Simulation summary

Sc5NiAu4 (P4/mmm) | DFT (r2SCAN) | N(E_F) with SOC 0.61 per eV per atom
C7H5ON (P-1, No. 2) | r2SCAN+rVV10 | EFG V_zz (O) 14.8 ×10²¹ V/m² | asymmetry parameter of the electric field gradient at O 0.62 | size of the O NMR quadrupolar coupling C_Q 9.19 MHz | highest-frequency O NQR line 2.59 MHz | EFG V_zz (N) -6.89 ×10²¹ V/m² | asymmetry parameter of the electric field gradient at N 0.21
intermetallic MgIrBi (F-43m, No. 216) | DFT (r2SCAN) (remark: metallic, and in good metals electrons carry most of the heat) | Pugh's ductility index (B/G) 2.93 | longitudinal sound velocity 3.55 km/s | transverse speed of sound 1.72 km/s | Debye sound velocity v_D 1.93 km/s | θ_Debye 206 K | theoretical minimum κ_L 0.50 W m⁻¹ K⁻¹
intermetallic La2MgSn8 (P4/mmm, No. 123), 119Sn Mössbauer spectroscopy | DFT (r2SCAN) | mean isomer shift δ with respect to CaSnO3 or SnO2 2.52 mm/s